Computed values

r2SCAN gives PIO<sub>4</sub> (space group #15) an electrons per atom (filled shells, P 3p) of 1.0, a band centre from the valence band top (filled shells, P 3p) of -5.83 eV, an electrons per atom (filled shells, I 5p) of 3.2, a band centre from the valence band top (filled shells, I 5p) of -3.48 eV, an electrons per atom (filled shells, O 2p) of 4.9 and a band centre from the valence band top (filled shells, O 2p) of -3.66 eV.

r2SCAN gives Zn<sub>2</sub>Hg<sub>2</sub>OF<sub>6</sub> (space group #227) an electrons per atom (filled shells, F 2p) of 5.8 and a band centre from the valence band top (filled shells, F 2p) of -3.11 eV.

r2SCAN predicts that Y<sub>6</sub>CSe<sub>5</sub> (space group #12) has an electrons per atom (filled shells, Y 4d) of 2.1, an electrons per atom (filled shells, C 2p) of 3.4, a band centre from the Fermi level (filled shells, C 2p) of -2.73 eV, an electrons per atom (filled shells, Se 4p) of 4.6 and a band centre from the Fermi level (filled shells, Se 4p) of -4.91 eV.

r2SCAN gives Li<sub>2</sub>SeO<sub>4</sub>·H<sub>2</sub>O (space group #4) an electrons per atom (filled shells, H 1s) of 0.4, a band centre from the valence band top (filled shells, H 1s) of -6.16 eV, an electrons per atom (filled shells, Se 4p) of 1.4, a band centre from the valence band top (filled shells, Se 4p) of -4.88 eV, an electrons per atom (filled shells, O 2p) of 5.0 and a band centre from the valence band top (filled shells, O 2p) of -1.97 eV.

r2SCAN+rVV10 predicts that AmGa<sub>2</sub>Cl<sub>8</sub> (space group #13) has an electrons per atom (filled shells, Ga 4s) of 0.6, a band centre from the valence band top (filled shells, Ga 4s) of -8.89 eV, an electrons per atom (filled shells, Ga 4p) of 1.2, an electrons per atom (filled shells, Am 6d) of 1.0, an electrons per atom (filled shells, Am 5f) of 7.0 and a band centre from the valence band top (filled shells, Am 5f) of -0.10 eV.

r2SCAN predicts that Ti<sub>8</sub>K<sub>2</sub>O<sub>17</sub> (space group #12) has an electrons per atom (filled shells, K 3p) of 6.0, a band centre from the valence band top (filled shells, K 3p) of -11.01 eV, an electrons per atom (filled shells, Ti 3d) of 2.0, a band centre from the valence band top (filled shells, Ti 3d) of -2.89 eV, an electrons per atom (filled shells, O 2p) of 4.9 and a band centre from the valence band top (filled shells, O 2p) of -2.11 eV.

r2SCAN predicts that GaRuFeHf (space group #119) has an electrons per atom (filled shells, Hf 5d) of 3.1, a band centre from the Fermi level (filled shells, Hf 5d) of -2.78 eV, an electrons per atom (filled shells, Fe 3d) of 6.8, a band centre from the Fermi level (filled shells, Fe 3d) of -2.17 eV, an electrons per atom (filled shells, Ru 4d) of 7.4 and a band centre from the Fermi level (filled shells, Ru 4d) of -2.51 eV.

r2SCAN predicts that Sc<sub>4</sub>SiSb (space group #11) has an electrons per atom (filled shells, Sc 3d) of 1.9, a band centre from the Fermi level (filled shells, Sc 3d) of -1.56 eV, an electrons per atom (filled shells, Si 3p) of 3.4, a band centre from the Fermi level (filled shells, Si 3p) of -2.55 eV, an electrons per atom (filled shells, Sb 5s) of 1.6 and a band centre from the Fermi level (filled shells, Sb 5s) of -10.20 eV.

r2SCAN gives AuCu<sub>5</sub>Sc<sub>6</sub> (space group #65) an electrons per atom (filled shells, Sc 3d) of 1.9, a band centre from the Fermi level (filled shells, Sc 3d) of -1.94 eV, an electrons per atom (filled shells, Cu 3d) of 9.7, a band centre from the Fermi level (filled shells, Cu 3d) of -3.31 eV, an electrons per atom (filled shells, Au 5d) of 9.5 and a band centre from the Fermi level (filled shells, Au 5d) of -5.55 eV.

r2SCAN+rVV10 gives ScCsP<sub>2</sub>Se<sub>2</sub>S<sub>5</sub> (space group #5) an electrons per atom (filled shells, Cs 5p) of 6.0, a band centre from the valence band top (filled shells, Cs 5p) of -7.38 eV, an electrons per atom (filled shells, Sc 3d) of 1.6, a band centre from the valence band top (filled shells, Sc 3d) of -2.24 eV, an electrons per atom (filled shells, P 3p) of 2.8 and an electrons per atom (filled shells, Se 4p) of 4.6.

r2SCAN+U predicts that VNb<sub>2</sub>Li<sub>3</sub>O<sub>6</sub> (space group #12) has an electrons per atom (filled shells, Nb 4d) of 3.3, a band centre from the valence band top (filled shells, Nb 4d) of -3.71 eV, an electrons per atom (filled shells, V 3d) of 3.2, a band centre from the valence band top (filled shells, V 3d) of -3.08 eV, an electrons per atom (filled shells, O 2p) of 5.0 and a band centre from the valence band top (filled shells, O 2p) of -5.13 eV.

r2SCAN+U predicts that rubidium vanadium(III) diphosphate (space group #14) has an electrons per atom (filled shells, O 2p) of 5.0 and a band centre from the valence band top (filled shells, O 2p) of -4.52 eV.

r2SCAN+rVV10 predicts that In<sub>2</sub>Rb<sub>3</sub>I<sub>5</sub> (space group #12) has an electrons per atom (filled shells, Rb 4p) of 6.0, a band centre from the valence band top (filled shells, Rb 4p) of -10.66 eV, an electrons per atom (filled shells, In 5s) of 2.0, a band centre from the valence band top (filled shells, In 5s) of -2.74 eV, an electrons per atom (filled shells, In 5p) of 1.0 and an electrons per atom (filled shells, I 5p) of 5.5.

r2SCAN+rVV10 predicts that ZnHPO<sub>4</sub>·H<sub>2</sub>O (space group #2) has an electrons per atom (filled shells, O 2p) of 5.1 and a band centre from the valence band top (filled shells, O 2p) of -3.39 eV.

r2SCAN predicts that Rh3InSnS2 (space group R-3m) has an electrons per atom (filled shells, Rh 4d) of 8.2, a band centre from the Fermi level (filled shells, Rh 4d) of -3.08 eV, an electrons per atom (filled shells, In 5s) of 1.2, a band centre from the Fermi level (filled shells, In 5s) of -5.97 eV, an electrons per atom (filled shells, In 5p) of 1.8 and an electrons per atom (filled shells, Sn 5s) of 1.5.

r2SCAN predicts that Al<sub>2</sub>Pd<sub>2</sub>Ti<sub>3</sub> (space group #166) has an electrons per atom (filled shells, Ti 3d) of 2.9, a band centre from the Fermi level (filled shells, Ti 3d) of -1.90 eV, an electrons per atom (filled shells, Pd 4d) of 9.2, a band centre from the Fermi level (filled shells, Pd 4d) of -4.15 eV, an electrons per atom (filled shells, Al 3p) of 2.5 and a band centre from the Fermi level (filled shells, Al 3p) of -3.13 eV.

r2SCAN predicts that Y2Ir12Si7 (space group P-3) has an electrons per atom (filled shells, Y 4d) of 2.1, a band centre from the Fermi level (filled shells, Y 4d) of -3.08 eV, an electrons per atom (filled shells, Ir 5d) of 8.1, a band centre from the Fermi level (filled shells, Ir 5d) of -3.31 eV, an electrons per atom (filled shells, Si 3p) of 2.8 and a band centre from the Fermi level (filled shells, Si 3p) of -4.80 eV.

r2SCAN gives Cu<sub>3</sub>PdLa<sub>2</sub>Ge<sub>4</sub> (space group #115) an electrons per atom (filled shells, Cu 3d) of 9.7, a band centre from the Fermi level (filled shells, Cu 3d) of -3.43 eV, an electrons per atom (filled shells, Ge 4s) of 1.5, a band centre from the Fermi level (filled shells, Ge 4s) of -8.61 eV, an electrons per atom (filled shells, Ge 4p) of 3.0 and a band centre from the Fermi level (filled shells, Ge 4p) of -2.99 eV.

r2SCAN gives IrMg<sub>3</sub>La (space group #11) an electrons per atom (filled shells, La 5d) of 2.7, a band centre from the Fermi level (filled shells, La 5d) of -2.31 eV, an electrons per atom (filled shells, La 4f) of 0.2, a band centre from the Fermi level (filled shells, La 4f) of -1.75 eV, an electrons per atom (filled shells, Ir 5d) of 8.3 and a band centre from the Fermi level (filled shells, Ir 5d) of -2.42 eV.

r2SCAN gives GaRhRuFe (space group #216) an electrons per atom (filled shells, Ga 4s) of 1.1, a band centre from the Fermi level (filled shells, Ga 4s) of -7.28 eV, an electrons per atom (filled shells, Ga 4p) of 2.3 and a band centre from the Fermi level (filled shells, Ga 4p) of -3.75 eV.

r2SCAN predicts that PtFe<sub>2</sub> (space group #141) has an electrons per atom (filled shells, Fe 3d) of 6.6, a band centre from the Fermi level (filled shells, Fe 3d) of -3.05 eV, an electrons per atom (filled shells, Pt 5d) of 9.1 and a band centre from the Fermi level (filled shells, Pt 5d) of -3.98 eV.

r2SCAN gives CuAu2GeSe4 (space group I-4) an electrons per atom (filled shells, Ge 4p) of 2.2, an electrons per atom (filled shells, Se 4p) of 4.5 and a band centre from the Fermi level (filled shells, Se 4p) of -3.64 eV.

r2SCAN gives TiAl<sub>3</sub>N<sub>4</sub> (space group #221) an electrons per atom (filled shells, Al 3p) of 0.8, a band centre from the Fermi level (filled shells, Al 3p) of -7.48 eV, an electrons per atom (filled shells, Ti 3d) of 2.5, a band centre from the Fermi level (filled shells, Ti 3d) of -4.37 eV, an electrons per atom (filled shells, N 2p) of 4.5 and a band centre from the Fermi level (filled shells, N 2p) of -6.18 eV.

r2SCAN gives Al<sub>2</sub>ZnAu<sub>2</sub>Ca (space group #164) an electrons per atom (filled shells, Au 5d) of 9.6, a band centre from the Fermi level (filled shells, Au 5d) of -5.71 eV, an electrons per atom (filled shells, Zn 3d) of 10, a band centre from the Fermi level (filled shells, Zn 3d) of -8.06 eV, an electrons per atom (filled shells, Al 3p) of 2.8 and a band centre from the Fermi level (filled shells, Al 3p) of -3.53 eV.